1. MoO2Br2 + SiI3 → MoO2Br + SiBrI3 reaction with all species adsorbed on Si-terminated Mo3Si(110): rev-vdW-DF2 (remark: this method missed its lab check; a much lower path may exist; only an estimate, as no saddle converged) activation barrier from the separately adsorbed reactants 1.25 eV